DFT results

We ran r²SCAN on an O vacancy with 2 of its neighboring O swapped for 2 N, near the a-Al$_2$O$_3$/a-InGaZn$_4$O$_7$ interface (0.1 angstroms inside the Al$_2$O$_3$ (amorphous) from interface 1) (remark: one site in one model; shallow levels aren't counted; the defect moves or rebonds away from this site; includes a wider rearrangement of the stack) and found that its stable defect charge at E$_F$ − E$_V$ = 0, with E$_V$ that of a-InGaZn$_4$O$_7$ is 4 e and its stable charge state at the CBM of amorphous InGaZn$_4$O$_7$ is 0.00 e.
When an O vacancy with added NH near the interface of amorphous HfO$_2$ on amorphous InGaZn$_4$O$_7$ (0.6 angstroms inside the InGaZn$_4$O$_7$ (amorphous) from interface 1) is calculated with TASK (remark: one site in one model; shallow levels aren't counted; the passivant doesn't stay bonded at the defect; includes a wider rearrangement of the stack), the stable defect charge at E$_F$ − E$_V$ = 0, with E$_V$ that of a-InGaZn$_4$O$_7$ is 4 e and the stable charge state at the CBM of amorphous InGaZn$_4$O$_7$ is 0.00 e.